crystal & space group & system & theory & remark & result \\
\hline
magnesium zinc oxide MgZn$_2$O$_3$ & P3m1, trigonal & -3% (10$\bar{1}$0) biaxial strain & MACE-MPA-0+D3(BJ) (machine-learned potential) & - & E$_{strained}$ − E$_{unstrained}$ 11.42 meV/atom; average of the two in-plane principal stresses (tension taken as positive) -4.939 GPa \\
hafnium platinum selenide HfPtSe$_4$ & C2/m, monoclinic & - & rev-vdW-DF2 & - & density of states within about 0.2 eV of the Fermi energy 0.136 states/eV per atom \\
sodium lithium fluoride NaLi$_2$F$_3$ & P2/m, monoclinic & -0.5% (010) biaxial strain & DFT (PBEsol) & - & first-shell Na bond distance (max.) 2.192 Å; lattice strain Δd/d$_0$ of the (010) planes 0.334 % \\
Sc$_2$Au$_2$Sn intermetallic & P4/mbm, tetragonal & lattice fixed to that of Sc$_2$Ni$_2$Sn & r2SCAN meta-GGA & - & density of states within about 0.2 eV of the Fermi energy 0.324 states/eV per atom \\
SiGe & Pm, monoclinic & under uniaxial strain of +0.8% in the [010] direction & GFN1-xTB (tight binding) & - & E$_{strained}$ − E$_{unstrained}$ 0.499 meV/atom; applied uniaxial stress (σ > 0 for tension) 0.855 GPa \\
SnSTe & F$\bar{4}$3m, cubic & - & PW91 & - & density of states within about 0.4 eV of the Fermi energy 0.337 states/eV per atom \\
hafnium chromium nitride HfCr$_2$N$_3$ & I4/mmm, tetragonal & - & DFT (PBE) & - & density of states within about 0.2 eV of the Fermi energy 0.307 states/eV per atom; spin polarization around the Fermi energy 19.72 %; maximum spin magnetic moment on a single atom 2.568 μ_B \\
Hg$_2$SeTe & R3m, rhombohedral & - & DFT (PBE) & - & atomic volume 33.8 Å³/atom \\
potassium copper chromium nitride KCuCrN$_2$ & P$\bar{4}$m2, tetragonal & lattice fixed to that of KCuWN$_2$ & optB88-vdW & - & magnetic moment 0.40 Bohr magnetons per atom \\
Ga$_4$As$_3$Sb & Amm2, orthorhombic & - & WC & - & atomic volume 24.6 Å³/atom \\
CsTlPb2F6 & R3 & +1% biaxial strain in the (0001) plane & DFT (PBEsol) & - & computed E$_g$ 3.48 eV \\
Mg$_7$IrCo$_4$ intermetallic & Cm, monoclinic & - & DFT (PBE) & - & maximum spin magnetic moment on a single atom 1.400 μ_B \\
hafnium sulfide HfS$_3$ & P2$_1$/m, monoclinic & +1.5% (001) biaxial strain & r2SCAN+rVV10 & - & atomic volume 20.8 Å³/atom \\
WReSe$_2$Te$_2$ & P3m1, trigonal & - & r2SCAN meta-GGA & - & magnetic moment 0.17 Bohr magnetons per atom \\
In$_4$Ga$_4$SSe$_7$ & P3m1, trigonal & +0.75% (0001) biaxial strain & r2SCAN+D3(BJ) & - & computed E$_g$ 0.82 eV \\
NbSSe & - & free-standing 2D crystal, biaxial in-plane strain ε = +3% & r2SCAN meta-GGA & doubtful & electron work function 6.03 eV \\